Computed values

Q: What does r2SCAN meta-GGA give for substitutional N on an O site near the amorphous SiO₂/amorphous InGaZnO₄ interface (2.5 Å into the amorphous InGaZnO4 from interface 1, at a site bonded to 1 Ga + 1 In + 1 Zn) (remark: one site in one model; a metastable level in HSE06; the glass itself may hold the carrier; a nearby site is lower; a lower state of another sort isn't counted; includes a wider rearrangement of the stack; not converged with the cell's size; an unsure charge correction; the same calculation in HSE06 missed its lab check)?
A: The Fermi level above the amorphous InGaZnO₄ VBM at which charge states +4 and +3 have equal formation energy is 0.94 eV.